Computed values

* NaVMoO6 in No. 8: r2SCAN meta-GGA m_e* 6.00 mₑ
* Rb3LiCo2Br8 in No. 164: r²SCAN+U+rVV10 m_e* 29.00 mₑ
* K2RuO2F4 in C2/m: r2SCAN meta-GGA m_e* 12.00 mₑ
* TlCu(BF4)2 in No. 148: r2SCAN meta-GGA m_e* 0.73 mₑ
* Rb6AtCl5 in No. 12: r²SCAN+rVV10 m_e* 0.40 mₑ
* Bi3InSe6 in R3m: HSE06+SOC m_e* 0.20 mₑ
* Bi3GaTe6 in No. 36: r²SCAN+rVV10 m_e* 0.26 mₑ
* Ba2Fe2O5 (dibarium ferrite) in No. 123: r²SCAN+U m_e* 0.80 mₑ
* C2H8INS in P21/c: r²SCAN+rVV10 m_e* 0.88 mₑ
* CrBe2 in P63/mmc: r2SCAN meta-GGA m_e* 1.60 mₑ
* Na4CeO4 in No. 12: r2SCAN meta-GGA m_e* 25.00 mₑ
* RbLaZnSe3 in Cmcm: r²SCAN+rVV10 m_e* 0.36 mₑ